{"formula": "Ti2TaAl5", "sg": "P4/mmm", "case": "Al_Ta^{0} center, periodic cell with 32 atoms", "xc": "PBEsol", "mean outward shift of the defect site's first shell of neighbours [Å]": -0.028, "largest shift of a host atom [Å]": 0.092}
{"formula": "Pb3ZrTi2O9", "sg": "Pm", "case": "V_Pb^{0} center (6-fold site), periodic cell with 30 atoms", "xc": "r2SCAN", "mean outward shift of the defect site's first shell of neighbours [Å]": 0.260, "largest shift of a host atom [Å]": 0.676}
{"formula": "zinc-blende ZnO", "case": "V_O^{0} center, periodic cell with 32 atoms", "xc": "PBE", "mean outward shift of the defect site's first shell of neighbours [Å]": -0.182, "largest shift of a host atom [Å]": 0.182}
{"formula": "Hf3Se5Te", "sg": "P3m1", "case": "V_Hf^{0} center (site 1 of 3), periodic cell with 36 atoms", "xc": "PBE+D3(BJ)", "mean outward shift of the defect site's first shell of neighbours [Å]": 0.059, "largest shift of a host atom [Å]": 0.373}
{"formula": "MgBeZn2S4", "sg": "R3m", "case": "V_S^{0} center (next to 3 Be and 1 Mg), periodic cell with 32 atoms", "xc": "PBEsol", "mean outward shift of the defect site's first shell of neighbours [Å]": -0.001, "largest shift of a host atom [Å]": 0.576}
{"formula": "Ga2SbBi", "sg": "R3m", "case": "V_Ga^{0} center (next to 3 Bi and 1 Sb), periodic cell with 28 atoms", "xc": "PBE", "mean outward shift of the defect site's first shell of neighbours [Å]": -0.387, "largest shift of a host atom [Å]": 0.434}
{"formula": "ZnAl", "sg": "R-3m", "case": "Zn_Al^{0} center, periodic cell with 50 atoms", "xc": "PBE", "mean outward shift of the defect site's first shell of neighbours [Å]": -0.009, "largest shift of a host atom [Å]": 0.011}
{"formula": "TiMo2ReS8", "sg": "Pmm2", "case": "Ti_Mo^{0} center (site 1 of 2), periodic cell with 24 atoms", "xc": "PBE+D3(BJ)", "mean outward shift of the defect site's first shell of neighbours [Å]": -0.005, "largest shift of a host atom [Å]": 0.019}